[PBEsol on r²SCAN+rVV10 geometries] (21-30)-oriented 180° domain wall in Zn0.917Mg0.083O with the wurtzite structure, IDB* model, kink interval 2½ cells, step mechanism: kink motion, random configurations: 1, sites: 216 (remark: not checked against measurements): domain wall formation energy (DWE) = 181 mJ/m²
[ωB97M-V//ωB97X-D3(BJ) (ωB97X-V for some structures)] the reactant complex of the gas-phase reaction Ru(cymene) + Si(NH2)4 → RuH(NHSi(NH2)3)(cymene), triplet; second reactant: a molecular model of an amino group; surface modeled: silicon nitride; cymene: p-cymene (remark: not checked against measurements): H_rel (298 K, separated reactants as zero) = -110.3 kJ mol⁻¹